tetragonal Pt3FeY2Si4 in No. 115 by v2-sregTM → density of states within about 0.2 eV of the Fermi energy 0.388 states/eV per atom
Fe4ZnGaN2 in P-6m2 by r2SCAN+rVV10 → density of states within about 0.2 eV of the Fermi energy 0.424 states/eV per atom, near-E_F spin polarization -9.32 %, maximum site-projected spin moment 2.654 Bohr magnetons
LaAuZn2Si in Imm2 by r²SCAN → density of states within about 0.2 eV of the Fermi energy 0.334 states/eV per atom
cubic PbCo2Fe in No. 225 by BEEF-vdW → density of states within about 0.2 eV of the Fermi energy 1.035 states/eV per atom, avg. Fermi velocity v_F 2.100 10⁵ m/s, near-E_F spin polarization -65.58 %, VRH shear modulus G 42.14 GPa, Young's modulus E in the Hill approximation 113.9 GPa, C11 162.9 GPa
half-Heusler PdErSb by PBEsol → density of states within about 0.2 eV of the Fermi energy 2.798 states/eV per atom, avg. Fermi velocity v_F 0.673 10⁵ m/s, near-E_F spin polarization -91.50 %, maximum site-projected spin moment 2.603 Bohr magnetons
trigonal NiCo7Ir2 in No. 156, at 10 GPa by r2SCAN-L → density of states within about 0.2 eV of the Fermi energy 0.928 states/eV per atom, near-E_F spin polarization -27.59 %, maximum site-projected spin moment 1.725 Bohr magnetons
CeNi in Cmcm, +0.5% uniaxial strain along [010] by r²SCAN → density of states within about 0.2 eV of the Fermi energy 2.023 states/eV per atom, avg. Fermi velocity v_F 1.635 10⁵ m/s
TiZn2Al5 in C2/m, -1% biaxial strain in the (010) plane by PBEsol → density of states within about 0.2 eV of the Fermi energy 0.345 states/eV per atom, strain energy E_s 1.922 meV per atom, mean in-plane stress σ_∥ (positive = tensile) -1.967 GPa